Task: estimate the r²SCAN+rVV10 result for a Mo atom (bonded to 5 Cl, and to 2 Si and 2 Ti of the surface) of intact adsorbed MoCl5 on pristine C54 TiSi2(001) (adsorbed at an areal density of 0.64/nm²) (remark: the thin slab distorts; the surface is metastable, as it has a lower form; at best metastable, as a reacted form is lower).
Answer: smallest bond length d(Mo–Cl) 2.38 Å, longest Mo–Cl bond 2.66 Å, Mo(adsorbate)-Si(surface) bond distance 2.50 Å, shortest Mo–Ti bond length to the surface 3.11 Å, maximum bond length r_max(Mo–Ti_surf) 3.12 Å and height h above the top non-H atom of the adsorbate-free slab 2.0 Å